Simulation summary

With MACE-MPA-0 (machine-learned potential), we obtain for Ta<sub>3</sub>Pt<sub>4</sub>Cu in Pmmm a shear modulus (Hill average) of 85.67 GPa, a Young's modulus (Hill average) of 229.8 GPa, a Poisson's ratio (Hill average) of 0.341, a longitudinal speed of sound in a polycrystal of 4.419 km/s, a transverse speed of sound in a polycrystal of 2.169 km/s and an elastic Debye temperature of 288.9 K.